Computed values

| Formula | Symmetry | Functional | Remark | Electron band mass [m_0] |
|---|---|---|---|---|
| CaLiAs | P-62m | revPBE | - | 0.30 |
| ZrWO5 | Pm | DFT (r2SCAN) | doubtful | 0.76 |
| LaGeAlTiO6 | F-43m | SCAN | - | 0.43 |
| SrCaTi2O6 | I-42m | DFT (r2SCAN) | doubtful | 0.85 |